Q: What does DFT-PBEsol give for MnFe2NiAl2 in Amm2?
A: The modulus of rigidity is 77 GPa and the Young modulus is 203 GPa.

Task: estimate the r2SCAN+U result for CaFe4V2O12 in P63/mmc.
Answer: modulus of rigidity 50 GPa and Young modulus 134 GPa

Q: What does DFT (r2SCAN) give for TiFeRhSn in F-43m?
A: The modulus of rigidity is 72 GPa and the Young modulus is 189 GPa.

Task: estimate the DFT (r2SCAN) result for SrTiIrO6 in P312.
Answer: modulus of rigidity 44 GPa and Young modulus 115 GPa

Task: estimate the r2SCAN+U result for PbWO3 in P1.
Answer: modulus of rigidity 63 GPa and Young modulus 163 GPa

Task: estimate the r2SCAN+U result for ZnMn4O5 in P63mc.
Answer: modulus of rigidity 28 GPa and Young modulus 78 GPa

Q: What does DFT (r2SCAN) give for Mn3Ni14Be8Si3 in P4/nmm?
A: The modulus of rigidity is 86 GPa and the Young modulus is 225 GPa.

Task: estimate the DFT (r2SCAN) result for Mn2Ni2SbAs in F-43m.
Answer: modulus of rigidity 50 GPa and Young modulus 132 GPa